[LAK on r2SCAN geometries] InGaZnO4 in a low-density amorphous state at 5.53 g/cm³, O atom (bonded to 1 In, 1 Ga and 1 Zn; 3.31 Å from the defect) at an O vacancy (charge 0; the missing O was bonded to 1 In, 2 Ga and 1 Zn; nearest metals Zn at 1.5 Å, Ga at 1.7 Å, Ga at 2.3 Å, In at 2.4 Å and Ga at 3.7 Å) (remark: such values missed their lab check; a learned potential made the glass): C_Q(¹⁷O) = 4.59 MHz